Simulation summary

Al5As4Sb in I-4, Si substitutional on Sb (Si(Sb)), on 1 of 4 sublattice sites | GGA-PBEsol (remark: doubtful: it includes the strain energy of another functional's geometry) | energy of substitution 1.33 eV